- atomic P on the Si-terminated C54-TiSi2(111) surface, axes a < b < c, 1.5 P atoms/nm², most stable site: rev-vdW-DF2 (remark: the clean surface is partly reconstructed) lowest of the three P normal-mode frequencies in a rigid host 128 cm⁻¹, ν_mid(P) (middle of 3 modes, fixed host) 262 cm⁻¹, frozen-host frequency of the hardest of the three vibrational modes of the phosphorus atom 306 cm⁻¹
- atomic P on the Rh(110) surface, 1.6 P atoms/nm², most stable site: rev-vdW-DF2 lowest of the three P normal-mode frequencies in a rigid host 119 cm⁻¹, ν_mid(P) (middle of 3 modes, fixed host) 193 cm⁻¹, frozen-host frequency of the hardest of the three vibrational modes of the phosphorus atom 311 cm⁻¹